| Formula | Symmetry | System | Method | Remark | κph at T = 200 K [W/mK] | κph at T = 400 K [W/mK] | κph at T = 600 K [W/mK] |
|---|---|---|---|---|---|---|---|
| ZnInGaO4 | R3m | vacancy on the O sublattice, ordered model, (1 Ga + 3 Zn)-coordinated O site, charge +2, no free-carrier scattering, 1e20 defects/cm³, averaged over directions | PBEsol (partly with r2SCAN force constants) + T-matrix and Boltzmann transport | the same calculation in r2SCAN missed its lab check on dopants that give free carriers; the defect's scattering is probably a little low; the real, disordered material conducts heat much less well; a lower structure may have been missed; this charge state may not be the stable one | 26.8 | 12.8 | 8.51 |